Calculated properties

Within HSE06 on r2SCAN geometries, a Zn atom (bonded to 4 O at 1.93 to 2.08 Å) in amorphous ternary oxide containing indium and zinc in a mole ratio of 5 to 1 (pristine, quenched model 7) (remark: such values missed their lab check; a learned potential made the glass) is found to have a ⁶⁷Zn quadrupole coupling constant (C_Q) of -21.1 MHz. Within HSE06, O interstitial close to the Si(001)/HfO2 interface (0.7 Å into the Si from interface 1, the upper (001) face of Si against HfO2, bonded to 2 Si at charge 0, bonded to 1 Hf + 2 Si at charge -2, Fermi level at the VBM of Si, against O2 molecules) (remark: one site in one model; not checked against measurements) is found to have a defect formation energy in charge state 0 of -4.00 eV and a defect formation energy in charge state -2 of -1.01 eV. Within PBEsol ΔSCF on HSE06 geometries, a Hf atom (bonded to 6 O at 1.95 to 2.34 Å; 2.5 Å from the defect's centre; 0.6 Å into the amorphous HfO2 from the SiO2/HfO2 interface nearest the channel's upper face) at an O vacancy (charge +2; 1.6 Å into the amorphous HfO2 from the SiO2/HfO2 interface nearest the channel's upper face) in a stack of HfO2/SiO2/Si(001) (remark: atoms' shifts narrowly missed their lab check; one small model of the interface; includes a wider rearrangement of the stack; atoms move off their sites; the defect has rebonded away from its first site; without the defect, a final state kept from drawing electrons into an empty level; a final state kept from drawing electrons into an empty level; the frozen core made Hf's shifts 21% too large in test molecules) is found to have an E_B(Hf 4f, with defect) − E_B(Hf 4f, same atom without defect) of -0.22 eV, an initial-state term of ΔE_B(Hf 4f) relative to the same atom in the defect-free model of -0.30 eV and a final-state contribution to the Hf 4f core-level shift relative to the same atom without the defect of 0.08 eV. Mg at the Ga position neighboring In at the Ga position in β-gallium sesquioxide (charge +1, spin 1, on the Ga site with 6 O at a mean 2.00 Å and the Ga site with 6 O at a mean 2.00 Å, about C1 symmetry, nucleus: O with 2 Ga at 1.92 to 2.12 Å and 1 Mg at 2.15 Å, with the most spin) was studied in PBEsol on HSE06 geometries, where its isotropic ¹⁷O hyperfine constant A_iso equals -11.0 MHz, its anisotropic ¹⁷O hyperfine coupling constant b (A∥ = a + 2b) equals -40.7 MHz, its oxygen-17 quadrupole coupling constant (QCC) equals -6.99 MHz and its Voronoi spin population of the atom equals 0.562 electrons. Within optB88-vdW//rev-vdW-DF2, the reaction Si3H8* → SiH3SiHSiH3* + H* on Si-terminated MnP-type RhSi(011) (axes b < a < c) precovered with 4.4 CH2CHCH2 per nm² (periodic surface cell of 1.58 square nanometres) (remark: the same calculation in rev-vdW-DF2 missed its lab check on clean surfaces' barriers; the layer rearranges into a higher form than its reference, and a lower one may exist; a pose with a barely broken bond is lower; an adsorbed state may be short-lived; the saddle has no imaginary mode on a rigid slab; the barrier may be too low, as DFT didn't follow the whole path) is found to have an activation energy of the reverse reaction from the separately adsorbed products of 1.21 eV. A Ga atom (bonded to 4 O; 3.47 Å from the defect) at interstitial H (charge +1; as a hydroxyl; nearest metals Ga at 2.4 Å, Zn at 2.5 Å, In at 2.6 Å, In at 2.8 Å and Zn at 3.4 Å) in In-Ga-Zn oxide (amorphous, 1:4:1 metal atomic ratio) was studied in r2SCAN (remark: not checked against measurements; a learned potential made the glass; without the cell's charged background, about 0.2 eV higher per unit of positive charge; with the core hole its sign may differ), where its initial-state ΔBE(Ga 1s) vs. the Ga mean in the defect-free film equals 0.08 eV and its initial-state ΔBE(Ga 1s) vs. the same atom without the defect equals 0.14 eV. A Hf atom (bonded to 6 O at 2.02 to 2.22 Å and 1 H at 2.20 Å; bonded to the added H; 3.4 Å into the amorphous Hf0.5Zr0.5O2 from the interface) at interstitial H (charge -2; spin moment 1 μB; 4.5 Å into the amorphous Hf0.5Zr0.5O2 from the interface) in a stack of amorphous SiO2 with an amorphous Hf0.5Zr0.5O2 overlayer was studied in HSE06 ΔSCF (remark: atoms' shifts narrowly missed their lab check; one small model of the interface; the mean of any spin-split line; includes a wider rearrangement of the stack; includes a move of the unpaired electrons, which photoemission may not show; the frozen core made Hf's shifts 21% too large in test molecules), where its E_B − ⟨E_B⟩ for Hf 4f (average taken inside the amorphous Hf0.5Zr0.5O2 without the defect) equals -1.16 eV. Within r2SCAN, an I interstitial defect in Ni2Al3 in P-3m1 (other low-energy position, I in place of a host Al pushed off-site, I neighbors Ni ×5 and Al ×6, I offset 0.28 Å from the nearest regular Al lattice site) is found to have an I Bader charge of -0.50 e and a QTAIM atomic basin volume of I of 23.7 Å^3. Within r2SCAN ΔSCF on r2SCAN+rVV10 geometries, an F atom (in F6W; bonded to W, and to Al of the surface; one of 2 alike) of reacted WF6 (turned into F6OW (with O from the slab, on Al)) on (10-10) surface of AlN with one OH group bound to each outermost aluminum atom and one hydrogen atom to each outermost nitrogen atom (θ = 1.08 nm⁻²) (remark: its lab check passed, but had no case like this; the surface is metastable, as it has a lower form; other products may be lower) is found to have a F 1s core-level binding energy (CLBE, from the surface's pre-adsorption vacuum level, aligned to one measured peak) of 690.54 eV. A Ga atom (neighbours O at 1.88, 1.92, 1.93 and 1.98 Å; H at 1.66 Å; nearest metal Ga at 2.80 Å; 1.66 Å from the defect) at interstitial H (charge -1; as H on metal; nearest metals Ga at 1.7 Å, Ga at 1.9 Å, Ga at 2.7 Å, Ga at 3.3 Å and Ga at 3.4 Å) in amorphous ternary oxide containing gallium and zinc in a mole ratio of 5 to 1 was studied in HSE06 on r2SCAN geometries (remark: such values missed their lab check; a learned potential made the glass; usually not the lowest form at this charge), where its ⁷¹Ga C_Q equals -17.0 MHz and its EFG asymmetry parameter η equals 0.29. Within PBEsol on rescaled r2SCAN geometries, cleavage on the (001) plane of NbP in I41md (NbAs-type structure, cut between atomic planes 1.91 Å apart, with Nb outermost on one side and P on the other) (remark: not checked against measurements; may be of another magnetic state; the clean faces are a reconstruction, which may need heat to form) is found to have a work of cleavage into two relaxed (1×1) surfaces of 3.63 J/m². The band of the bend of OH bonded to three Al (the 3rd highest in wavenumber of 4 such; one mode per cell) at the reacting site after the step O-H* + HfCl4 → O-HfCl3* + HCl on hydroxylated α-Al2O3(1-102), with 4.1 terminal OH and 4.1 bridging OH per nm² (1.2 nm² cell) was studied in rev-vdW-DF2 (remark: such values missed their lab check in r2SCAN+rVV10; the product may have lower forms), where its harmonic frequency ω equals 927 cm⁻¹. Within rev-vdW-DF2, a 6-layer stack of BN in Ab Ca Ab Bc Ca Ab stacking (stacking order: bottom → top, anions: uppercase) (remark: not checked against measurements) is found to have an E_VBM − E_vac (top side) of -5.527 eV and a conduction band edge E_c relative to the vacuum level on the upper side of -1.606 eV. Within harmonic transition-state theory on RPBE//rev-vdW-DF2, the reaction TaCl5* → TaCl4* + Cl* on Al-terminated Al3Ta(110) precovered with 3.6 CH3CH(CH2)CH3 per nm² (1.4 nm² cell) (remark: the layer rearranges into a higher form than its reference, and a lower one may exist; may be too fast, as any rise to the separated fragments isn't counted; the reactant is unbound in this method, so this means little) is found to have a log10 k_f(200 °C) in s⁻¹ of 9.3, a log10 k_f(300 °C) in s⁻¹ of 9.9 and a log10 k_f(400 °C) in s⁻¹ of 10.3. The band of the antisymmetric C-H stretch of CH3 bonded to C (the higher in wavenumber of 2 such; one mode per cell) at the reacting site after the step O-MoCl4* + BEt3 → O-MoEtCl3* + BEt2Cl (earlier: MoCl5 binds at O-H and loses Cl as HCl) on α-cristobalite SiO2(101) with a single-silanol density of 4.9 nm⁻² (slab model with a cell area of 1.6 nm²) was studied in PBEsol (remark: the product may have lower forms), where its average length of the stretching bonds equals 1.107 Å. SiMe3(NMe2) adsorbed on fluorinated hexagonal La2O3(0001), with 15.0 F per nm² (adsorbed as the whole molecule, 0.83 per square nanometre) was studied in RPBE-D3//r2SCAN+rVV10 (remark: not checked against measurements; one of several forms of this termination; the surface is metastable, as it has a lower form), where its adsorption energy (negative if bound) equals -1.06 eV. Within PBEsol on HSE06 geometries, Mg at the Si position neighboring Hf at the Si position in beta-trisilicon tetranitride (charge -1, spin 1/2, about Cs symmetry, nucleus: Si with 4 N at 1.69 to 1.72 Å, 1.69 Å from the atom with the most spin) is found to have a Voronoi spin population of the atom of 0.010 electrons. vacancy-compensated Y-doped Pca2₁ Hf0.75Zr0.25O2, Y on 12.5% of cation sites and vacancies on 3.12% of O sites (zero stress, single Hf21Zr7Y4O62 SQS, single domain, axis 1 ∥ long axis, axis 3 ∥ P (fluorite reference)) was studied in LDA (remark: not checked against measurements), where its piezoelectric charge coefficient (d33) equals -1.8 pm/V, its piezoelectric charge coefficient (d31) equals 3.1 pm/V, its piezoelectric charge coefficient (d32) equals -3.1 pm/V, its piezoelectric charge coefficient (d15) equals 4.3 pm/V, its piezoelectric charge coefficient (d24) equals 11.8 pm/V and its effective piezoelectric coefficient d33,f of a clamped film along c equals -1.92 pm/V. A Zn atom (neighbours O at 1.90, 2.01 and 2.03 Å; H at 1.57 Å; nearest metal Zn at 2.79 Å; 1.57 Å from the defect) at an O vacancy with one H 3.2 Å away (charge -1; as H on metal; the missing O was bonded to 1 In, 1 Ga and 2 Zn; the metals nearest to the vacant site are Ga at 1.5 Å, In at 1.9 Å, Zn at 2.2 Å, In at 3.0 Å and In at 3.6 Å) in In-Ga-Zn oxide (amorphous, 2:1:2 metal atomic ratio) was studied in r2SCAN (remark: such values missed their lab check; a learned potential made the glass; metals trap two of the electrons, and in HSE06 such forms are almost never as stable as charge +1), where its ⁶⁷Zn quadrupole coupling constant (C_Q) equals 29.4 MHz and its EFG asymmetry parameter η equals 0.15. Si on Hf's site next to a vacancy of O in HfO2 in Pca21 (charge -3, spin 1/2, on the O site with 3 Hf at a mean 2.10 Å, about C1 symmetry, nucleus: Si with 2 O at 1.76 to 1.79 Å and 2 Hf at 2.59 to 2.83 Å, part of the defect and with the most spin) was studied in HSE06 (remark: the electron may be partly the host's own; the isotropic part lacks core polarization), where its ²⁹Si HFC A_xx (principal value of smallest magnitude) equals -178 MHz, its intermediate-magnitude principal value of the ²⁹Si hyperfine tensor equals -193 MHz and its largest-magnitude principal value of the ²⁹Si hyperfine tensor equals -263 MHz. An O atom (bonded to 1 In and 2 Ga at 1.89 to 2.12 Å) in amorphous ternary oxide containing indium and gallium in a mole ratio of 2 to 1 (pristine, quenched model 3) was studied in HSE06 on r2SCAN geometries (remark: such values missed their lab check; a learned potential made the glass), where its C_Q (e²qQ/h) of ¹⁷O equals 5.60 MHz. A Zn atom (bonded to 4 O; 3.64 Å from the defect) at an O vacancy with one H 2.8 Å away (charge -1; as H on metal; the missing O was bonded to 3 In; the metals nearest to the vacant site are In at 1.6 Å, In at 1.8 Å, In at 2.3 Å, In at 3.2 Å and Ga at 3.6 Å) in In-Ga-Zn oxide (amorphous, 3:1:1 metal atomic ratio) was studied in r2SCAN (remark: such values missed their lab check; a learned potential made the glass; it may ionize in a larger cell; metals trap two of the electrons, and in HSE06 such forms are almost never as stable as charge +1), where its ⁶⁷Zn quadrupole coupling constant (C_Q) equals 24.2 MHz and its EFG asymmetry parameter η equals 0.65. The reaction Ge-Se + H2S → Ge-SH + H-Se of one molecule with one Ge-Se bond in amorphous GeSe2 (at one 2.39 Å bond picked as typical, with the attacked Ge bonded to 4 Se, and the leaving Se to 2 Ge at an angle of 80° to the bond) was studied in PBE0-D3(BJ) on r2SCAN+rVV10 geometries (remark: a learned potential made the glass), where its theoretical gamma-point energy gap of the simulation cell before exposure to the molecule equals 2.39 eV, its theoretical reactant-state energy gap of the cell at the Gamma point (molecule alongside) equals 2.38 eV, its theoretical gamma-point energy gap of the simulation cell at the TS geometry equals 2.35 eV and its theoretical cell bandgap at the Γ point after the reaction equals 2.31 eV. The ligand transfer F* + AlCl(CH3)2 → Cl* + AlF(CH3)2, which hands Cl to a top Zr atom (originally bonded to 6 F) on amorphous-state ZrF4 (in-plane supercell area: 1.39 nm2) was studied in HSE06-D3(BJ)//r2SCAN+rVV10 (remark: not checked against measurements; one site of one small amorphous model), where its pre-reaction adsorption energy, negative for a bound state equals -1.54 eV, its ΔE_r from isolated reactants to desorbed products equals 0.04 eV, its ΔE_rxn (separated reactants → adsorbed products, before desorption) equals -1.41 eV and its ΔE_des of the gaseous product equals 1.44 eV. an individual Ag adatom at the Re(0001) B-step with triangular microfacets was studied in transition-state theory on RPBE with r2SCAN+rVV10's prefactor (remark: the same calculation in r2SCAN+rVV10 missed its lab check on barriers), where its Γ_edge per path for hops along the step foot at 25 °C equals 3.9e+06 s⁻¹, its Γ_edge per path for hops along the step foot at 100 °C equals 5e+07 s⁻¹, its Γ_edge per path for hops along the step foot at 250 °C equals 9.3e+08 s⁻¹ and its Γ_edge per path for hops along the step foot at 400 °C equals 4.7e+09 s⁻¹. the wet-etch step in which HF and H3O⁺ in water jointly break the Ti-O bond of the TiO2 cluster model TiF3-OTi(OH)3 (3 extra explicit H2O, [preassociated etchant] = 1 M, via initial coordination of the entering group to the metal) was studied in LC-ωPBE-D3(BJ)/SMD//B3LYP-D4 (remark: this method missed its lab check; the metal has fewer neighbors than in many solids, so may react far more easily than its film; the metal may hold too few waters; ωB97M-V's barriers on metals are below measured ones; forms with a further bridge, which can be much lower, were left out), where its activation free energy at 25 °C (largest rise from the reactants or any earlier minimum) equals 42.8 kJ mol⁻¹ and its base-10 logarithm of the per-bond Eyring rate in s⁻¹ at 25 °C and a pre-associated etchant concentration of 1 mol L⁻¹ equals 5.3. Within optB86b-vdW on r2SCAN geometries, Hf diffusion by exchange with a vacancy in ZrC (zirconium(IV) carbide) in Fm-3m (substitutional on the Zr site, paired with a Zr vacancy, chemical potentials limited by the elemental phases or spontaneous vacancy formation, competing compounds neglected) (remark: the same calculation in r2SCAN missed its lab check; a lower resting form isn't counted; a lower path may be missing; diffusion in real samples may be far faster) is found to have an activation energy of diffusion with equilibrium vacancies, Zr-rich of 12.47 eV and an activation energy of diffusion with equilibrium vacancies, C-rich of 11.28 eV. Within HSE06, Cu at the Y position in cubic yttrium sesquioxide in Ia-3 (charge -1, spin 1/2, on the Y site with 6 O at a mean 2.28 Å, about C1 symmetry, nucleus: Y with 6 O at 2.24 to 2.33 Å, 3.57 Å from the atom with the most spin) (remark: hardly checked against measurements for such a metal; the isotropic part lacks core polarization) is found to have a ⁸⁹Y Fermi contact coupling a_iso of -1.02 MHz and an anisotropic ⁸⁹Y hyperfine parameter b (A∥ = a + 2b) of -0.18 MHz. Within HSE06, P at the S position in zinc blende ZnS in F-43m (net spin moment: 0 μB for charge +1, 1 μB for charge 0) (remark: one vibration describes it poorly; from an extrapolated curve; such values missed their lab check) is found to have a S (q = +1, from the q = 0 geometry) of 25. Within HSE06 ΔSCF on r2SCAN geometries, a Zn atom (neighbours O at 1.93, 1.94 and 2.13 Å; H at 1.68 Å; nearest metal Ga at 2.98 Å; 1.68 Å from the defect) at an O vacancy holding one H (charge +1; as H on metal; the missing O was bonded to 2 In, 1 Ga and 1 Zn; nearest metals In at 2.0 Å, Zn at 2.1 Å, In at 2.4 Å, Ga at 3.0 Å and Ga at 3.3 Å) in In-Ga-Zn oxide (amorphous, 1:3:2 metal atomic ratio) (remark: not checked against measurements; a learned potential made the glass; without the cell's charged background, about 0.2 eV higher per unit of positive charge) is found to have a Zn 2p chemical shift in binding energy, referenced to the average of all Zn sites in the defect-free film of 0.35 eV. the CCHCHCC* → CHCHC* + C2* step on the ScSi(010) slab with Sc and Si in its terminating layer (bulk axis order c < a < b) was studied in optB88-vdW//rev-vdW-DF2 (remark: the same calculation in rev-vdW-DF2 missed its lab check), where its forward barrier E_a,fwd, referenced to the adsorbed reactant equals 0.95 eV. a single Pt adatom on bare rutile TiO2(110) (unreacted with the surface) was studied in PBEsol (remark: the same calculation in r2SCAN+rVV10 missed its lab check; the program warned about an electronic state; depends on the slab's thickness), where its E_b = E_slab + E_atom − E_slab+atom equals 2.71 eV.